DFT results

At the r2SCAN on HSE06 geometries level, Os on C's site in C (Fd-3m) (charge +1, spin 1/2, about D2d symmetry, nucleus: C with 4 C at 1.51 to 1.56 Å, 2.59 Å from the atom with the most spin, mean of 8 alike) (remark: another electronic state than HSE06's; in a test radical the isotropic part was over 25% off the all-electron value) shows a ¹³C isotropic hyperfine parameter a_iso of 28.2 MHz and a b(¹³C) (where A∥ = a + 2b) of 3.44 MHz.
According to PBEsol on HSE06 geometries, the chlorine-scandium pair (ClC–ScSi) in 4H-SiC (P6₃mc, No. 186) (4H polytype, charge +1, spin 1/2, on the quasi-cubic site of C and the quasi-cubic site of Si, about Cs symmetry, nucleus: C with 4 Si at 1.87 to 1.89 Å, 3.1 Å from the atom with the most spin) has a ¹³C isotropic hyperfine parameter a_iso of 29.3 MHz, a b(¹³C) (where A∥ = a + 2b) of 1.26 MHz and a spin-up minus spin-down electron count in the atom's Voronoi cell of 0.025 electrons.